First-principles data

B₂GaP₃ (space group P3m1), -1.6% biaxial strain in the (0001) plane by DFT (PBEsol) → energy relative to the unstrained cell 5.263 meV/atom
O₆ScY₃ (space group R-3), -2% uniaxial strain along [11-20] by MACE-MPA-0 (machine-learned potential) → energy relative to the unstrained cell 3.163 meV/atom, uniaxial stress, positive in tension -3.482 GPa
Na₄P₂Ra (space group R-3m), -1% uniaxial strain along [1-100] by DFT (r2SCAN) → energy relative to the unstrained cell 0.532 meV/atom, uniaxial stress, positive in tension -0.630 GPa
gallium(II) sulfide (space group R3m), +3% biaxial strain in the (0001) plane, other dimensions held by r2SCAN+D4 → energy relative to the unstrained cell 17.27 meV/atom, mean in-plane stress, positive in tension 4.089 GPa
BiCuO₈W₂ (space group P1), +0.5% biaxial strain in the (001) plane by DFT (PBEsol) → energy relative to the unstrained cell 0.367 meV/atom, mean in-plane stress, positive in tension 0.889 GPa
Br₄HfI₂Rb₂ (space group C2/m), +1.2% uniaxial strain along [010] by DFT (PBEsol) → energy relative to the unstrained cell 0.242 meV/atom, uniaxial stress, positive in tension 0.172 GPa
alpha-calcium fluoride, +3.38% shear strain between [001] and [110] by vdW-DF → energy relative to the unstrained cell 1.507 meV/atom, shear stress 0.988 GPa
AlIn₃P₃Sb (space group Pm), -1.2% uniaxial strain along [100] by DFT (LDA) → energy relative to the unstrained cell 0.668 meV/atom, uniaxial stress, positive in tension -0.689 GPa
Al₄GaInP₆ (space group P3m1), -2% biaxial strain in the (0001) plane by GFN1-xTB (tight binding) → energy relative to the unstrained cell 8.425 meV/atom, mean in-plane stress, positive in tension -3.130 GPa
La6Cu3Ni (space group Amm2), +0.5% uniaxial strain along [010] by hybrid DFT (HSE06) → energy relative to the unstrained cell 0.082 meV/atom, uniaxial stress, positive in tension 0.244 GPa
SeTeZn₂ (space group Cm), +1.6% biaxial strain in the (001) plane by MACE-MPA-0 (machine-learned potential) → energy relative to the unstrained cell 1.342 meV/atom, mean in-plane stress, positive in tension 0.418 GPa
CdPb₂Se₄Sn (space group R3m), +0.8% uniaxial strain along [0001] by MACE-MPA-0 (machine-learned potential) → energy relative to the unstrained cell 0.224 meV/atom, uniaxial stress, positive in tension 0.326 GPa